Computed values

Within harmonic transition-state theory on RPBE//rev-vdW-DF2, the reaction MoO* → Mo* + O* on Mo(110) precovered with 7.1 C per nm² (1.12 nm² cell) (remark: the surface itself rearranges; the layer rearranges into a lower form than its reference; the layer has a lower arrangement that the search missed; the layer rearranges into a higher form than its reference, and a lower one may exist; the search may have missed a lower arrangement of the layer; may include a further rebuilding of the surface; only an estimate, as no saddle converged) is found to have a base-10 logarithm of the per-site reverse rate constant in s⁻¹ at 300 °C and unit coverages of 3.9.